DFT results

Sr3BrCl5 (C2/m) by r²SCAN+rVV10 => minimum Sr–Cl interatomic distance 2.86 Å, minimum Sr–Br interatomic distance 2.97 Å